First-principles data

r2SCAN gives cubic Ca-Y-Ni compound CaYNi4 (F-43m) a theoretical density of 6.71 g/cm³, an E_compound − E_competing phases of 26 meV per atom, a cohesive energy per atom of 4.38 eV/atom and a DOS at the Fermi level of 0.96 per eV per atom.
r2SCAN predicts that monoclinic lutetium platinum silicide LuPt2Si2 (C2/m) has a theoretical density of 12.16 g/cm³, an E_compound − E_competing phases of 29 meV per atom, a cohesive energy per atom of 6.06 eV/atom and a DOS at the Fermi level of 0.28 per eV per atom.
HSE06 gives monoclinic dysprosium iodide (DyI3) (C2/m) (remark: 4f levels left out) a calculated direct band gap of 3.49 eV.
r2SCAN predicts that tetragonal gadolinium tantalum germanide Gd3Ta4Ge4 (I4/mmm) has a V/N of 20.6 A^3/atom.